{"compound": "Hf4 O1", "space_group": "No. 64", "method": "r²SCAN+rVV10", "magnetic moment per atom [Bohr magnetons per atom]": 0.00}
{"compound": "Ge2 Mn1 Ni3", "space_group": "No. 194", "method": "r2SCAN", "magnetic moment per atom [Bohr magnetons per atom]": 0.00}
{"compound": "Cu1 Dy1 O8 W2", "space_group": "No. 13", "method": "r2SCAN", "remark": "4f moments left out", "magnetic moment per atom [Bohr magnetons per atom]": 0.00}
{"compound": "La1 Pd2 Si2", "space_group": "No. 139", "method": "r2SCAN", "magnetic moment per atom [Bohr magnetons per atom]": 0.00}
{"compound": "Sb1 Se3 Sr1", "space_group": "No. 19", "method": "r²SCAN+rVV10", "magnetic moment per atom [Bohr magnetons per atom]": 0.00}
{"compound": "rock-salt lanthanum monotelluride", "method": "r2SCAN", "magnetic moment per atom [Bohr magnetons per atom]": 0.00}
{"compound": "HgGaSbTe", "space_group": "R3m", "method": "HSE06+D3", "magnetic moment per atom [Bohr magnetons per atom]": 0.00}
{"compound": "Mg1 Y3 Zn4", "space_group": "No. 166", "method": "r²SCAN+rVV10", "magnetic moment per atom [Bohr magnetons per atom]": 0.00}
{"compound": "B15 Ni8 O32 Sc1", "space_group": "No. 1", "method": "r²SCAN+U", "magnetic moment per atom [Bohr magnetons per atom]": 0.00}
{"compound": "N4 Zr5", "space_group": "No. 87", "method": "r2SCAN", "magnetic moment per atom [Bohr magnetons per atom]": 0.00}
{"compound": "Au5 Sr7", "space_group": "No. 12", "method": "r2SCAN", "magnetic moment per atom [Bohr magnetons per atom]": 0.00}
{"compound": "InSb2S4I", "space_group": "C2/m", "method": "HSE06+D3", "magnetic moment per atom [Bohr magnetons per atom]": 0.00}